Calculated properties

- HfNiP (space group Pnma, No. 62): r2SCAN Re(ε) at 633 nm 6.9, Im(ε) at 633 nm 22
- EuMnSbF (space group P4/nmm): HSE06 computed electronic band gap 1.28 eV
- V4MoAl (space group P4/mmm, No. 123): r2SCAN spectral width of the hyperbolic regime 0.00 eV, average imaginary part of the interband relative permittivity (800–2500 nm) 48
- BaCo2P2 (space group I4/mmm): r2SCAN on-site magnetic moment m_Co 0.56 μB
- La2Ir4CuSn3 (space group P-4m2, No. 115): r2SCAN shortest Ir–Sn bond length 2.61 Å, shortest Ir–Cu bond length 2.63 Å, shortest La–Ir bond length 3.30 Å
- C7H17Br2MnNO4 (space group P21, No. 4): r2SCAN+rVV10 antiferromagnetic transition temperature 0.79 K, mean-field estimate of the ordering temperature 4.3 K, asymptotic Curie temperature -4.9 K, energy width of the spin-wave spectrum 0.42 meV, maximum spin-wave velocity 0.26 km/s
- LaYRuCu (space group F-43m, No. 216): r2SCAN unscreened Drude ħω_p 4.68 eV, ħω of the lowest plasmon 11.31 eV, plasmonic figure of merit −ε′/ε″ at 633 nm 0.05, α_s (opaque sample) 42 %, luminous transmittance of a 10 nm thick film 26 %, average imaginary part of the interband relative permittivity (800–2500 nm) 32
- MgAl2O4 (space group Pnma): r2SCAN average QTAIM atomic volume of Mg 4.8 Å3, average QTAIM atomic volume of Al 3.3 Å3, average QTAIM atomic volume of O 13.9 Å3
- BaAg3Bi2 (space group C2/m): r2SCAN+rVV10 ρλ product along the least favorable axis 117 ×10⁻¹⁶ Ω m²
- La6TiGe2S14 (space group P3, No. 143): r2SCAN total magnetic moment per atom 0.00 μ_B/atom
- LiCaPb (space group P-6m2): r2SCAN small-sphere absorption in water over the 400–700 nm range 17 μm²/μm³, small-sphere absorption in water over the 700–1350 nm range 4.8 μm²/μm³
- Hf2Zr2C3 (space group C2/m, No. 12): r2SCAN Drude plasma frequency 3.66 eV, Fermi-surface rms average of v_F 4.80 ×10⁵ m/s, resistivity–mean free path product (ρλ) 18.6 ×10⁻¹⁶ Ω m², min. plasma freq. 2.60 eV, ω_p,max 4.60 eV, best-axis ρλ 12.9 ×10⁻¹⁶ Ω m²